First-principles data

DFT-r2SCAN gives zircon-type ScAsO<sub>4</sub> in I4<sub>1</sub>/amd, tetragonal a distance to the next valence band of 0.08 eV.